First-principles data

Calculations on Zr(NEtMe)4 adsorbed on Ru(0001), with a quarter layer of O in hcp hollows (2×2) (molecularly adsorbed at 0.57 per nm²) with vdW-DF2 (remark: not checked against measurements) yield a binding energy to the surface (negative if bound) of -1.54 eV.
With r²SCAN, we obtain for an O atom (neighbours Ga at 1.83 Å (which has 2 O), Ga at 1.86 Å (4 O), Ga at 1.93 Å (5 O); 2.95 Å from the defect) at an O vacancy holding one H (charge 0; as H on metal; the missing O was bonded to 2 Ga and 1 Zn; nearest metals Ga at 1.6 Å, Ga at 1.9 Å, Zn at 2.5 Å, Zn at 3.0 Å and Zn at 3.3 Å) in amorphous Ga-Zn oxide (Ga:Zn = 1:1) (remark: not checked against measurements; a learned potential made the glass; this form is never the stable one in HSE06) a ¹⁷O isotropic hfcc of -41.2 MHz, an oxygen-17 principal hyperfine parameter A of smallest magnitude of -27.1 MHz, a principal value of A(¹⁷O) with the second-largest magnitude of -28.2 MHz and a principal value of A(¹⁷O) with the largest magnitude of -68.2 MHz.
Calculations on a Si-on-Hf antisite defect in HfSiO₄ (space group #141) (charge -1, spin 1/2, about C1 symmetry, nucleus: O with 1 Si at 1.60 Å and 1 Hf at 2.15 Å, 2.41 Å from the atom with the most spin) with HSE yield a ¹⁷O Fermi contact term of -92.6 MHz, a ¹⁷O dipolar hyperfine coupling T (A∥ = a_iso + 2T) of -7.91 MHz, a nuclear quadrupole coupling constant of ¹⁷O of 2.73 MHz, a η of 0.80, a spin-up minus spin-down electron count in the atom's Voronoi cell of 0.065 electrons and a site-projected net spin of s character (PAW sphere) of 0.010 electrons.
With DD-r2SCAN + one-dimensional multiphonon theory with HSE06 coupling, we obtain for interstitial Mn in zinc-blende SiGe (space group #216) (alloy with ordered site occupancy, spin-only moment 4 μ_B at charge state +1, 3 μ_B at charge state 0) (remark: the spin is unsure; from an extrapolated curve; near or past the s-wave limit, so it only shows fast capture; such values missed their lab check badly, and real capture can be far faster) a direct multiphonon-emission cross section for conduction-band electron capture at 300 K, q = +1 of 2.4e-14 cm².